Calculated properties

We ran r2SCAN on a substitutional Rh impurity at the Mg site (RhMg) in magnesium oxide (No. 225) and found that its nearest-neighbour Rh–O distance, charge state 0 is 2.14 Å, its Rh off-site displacement, q = 0 is 0.00 Å, its nearest-neighbour Rh–O distance, charge state -1 is 2.29 Å and its Rh off-site displacement, q = -1 is 0.00 Å. When a substitutional Rh impurity at the Ga site (RhGa) in indium gallium zinc oxide (No. 160) is calculated with r2SCAN, the nearest-neighbour Rh–O distance, charge state -1 is 2.04 Å and the Rh off-site displacement, q = -1 is 0.25 Å. When a substitutional Rh impurity at the Ta site (RhTa) in B-tantalum pentoxide (No. 15) is calculated with HSE06 (remark: this charge state isn't settled), the nearest-neighbour Rh–O distance, charge state -3 is 1.97 Å and the Rh off-site displacement, q = -3 is 0.17 Å. When a substitutional Rh impurity at the Al site (RhAl) in sapphire (alumina) is calculated with r2SCAN, the nearest-neighbour Rh–O distance, charge state -4 is 1.96 Å and the Rh off-site displacement, q = -4 is 1.04 Å. We ran DD-RSH-CAM on a substitutional Rh impurity at the Ga site (RhGa) in monoclinic gallium oxide (4i lattice site, nearest-neighbour shell of 6 O atoms, mean separation 2.00 Å) and found that its nearest-neighbour Rh–O distance, charge state +2 is 1.89 Å, its Rh off-site displacement, q = +2 is 0.06 Å, its nearest-neighbour Rh–O distance, charge state +1 is 1.92 Å, its Rh off-site displacement, q = +1 is 0.06 Å, its nearest-neighbour Rh–O distance, charge state 0 is 2.01 Å and its Rh off-site displacement, q = 0 is 0.09 Å. We ran HSE06 on a substitutional Rh impurity at the Zn site (RhZn) in wurtzite zinc oxide and found that its nearest-neighbour Rh–O distance, charge state +2 is 1.91 Å, its Rh off-site displacement, q = +2 is 0.33 Å, its nearest-neighbour Rh–O distance, charge state +1 is 1.95 Å, its Rh off-site displacement, q = +1 is 0.25 Å, its nearest-neighbour Rh–O distance, charge state 0 is 2.11 Å and its Rh off-site displacement, q = 0 is 0.01 Å.